DFT results

Compound  Symmetry  Case  Theory  Surface energy γ [J/m2]
cubic barium zirconate(110) slab  Pm-3m  -  DFT (r2SCAN)  1.4
Sc2Fe3Si(10-12) slab  P63/mmc  -  DFT-PBEsol  2.2
LaAgFe2O6  R32  (02-21) surface  DFT (r2SCAN)  1.0
allabogdanite (diiron phosphide)  Pnma  (112) face  DFT (r2SCAN)  1.5
Tl2HgSnTe4  I-42m  (310) surface  r2SCAN+rVV10  0.4
Sr2CdO2I2(11-3) slab  P21/c  -  r2SCAN+rVV10  0.5
Cs2BaTiSe5  P212121  (101) surface  r2SCAN+rVV10  0.3
Be3SiB2  Pnma  (401) surface  DFT (r2SCAN)  1.5
ZrNb2Fe5  R3m  (0001) surface  DFT (r2SCAN)  2.5
SrAgCuSiSe4(001) slab  I-4  -  r2SCAN+rVV10  0.5
ZnMn4O5(001) slab  I4/m  -  r2SCAN+U  0.8
TlBiSe2  R-3m  (0001) surface  r2SCAN+rVV10  0.3
HfNbMn3Zn(10-10) slab  P63mc  -  DFT (r2SCAN)  2.2
ordered Hg0.25Zn0.75Se0.75S0.25(20-1) slab  Cm  -  r2SCAN+rVV10  0.5
dicalcium silicate (Ca2SiO4)  I-42d  (112) face  DFT (r2SCAN)  1.2
Sm2CrNiSi4(103) slab  Pmmn  -  DFT (r2SCAN)  1.4